r2SCAN meta-GGA gives Rb₆AlSb₃ (P2₁/m) (remark: The slope is steeper than 3 meV/K, far beyond any that we have tested, so it's doubtful; By 300 K the gap moves by over half of itself, which is too much for a theory of second order) an average polar phonon energy of 12 meV and an average phonon energy ⟨ħω⟩ of 11 meV.